formula  system  functional  remark  stable charge with the Fermi level at the VBM of amorphous ZrO2 [e]  stable charge with the Fermi level at the CBM of amorphous ZrO2 [e]
interstitial H near the interface of amorphous ZrO2 on amorphous Al2O3  0.3 Å into the amorphous Al2O3 from interface 2, bonded to 1 O at charge +1, bonded to 2 Zr at charge -1  DFT (r2SCAN)  one site in one model; shallow levels aren't counted  1  -1
O-vacancy defect near the interface of an amorphous ZrO2 film on amorphous SiO2  distance to interface 2 = 4.1 Å, in a-SiO2, Si coordination number 2  TASK  one site in one model; shallow levels aren't counted  2  0.00